Calculated properties

Calculations on the (010) face of CaRh₂B₂ (space group Fddd) (6.9 Å film) with r2SCAN+SOC yield an E_vac − EF of 4.1 eV.
With MS1, we obtain for the (001) face of VP₄ (space group C2/c) (8.1 Å film) an E_vac − EF of 5.1 eV.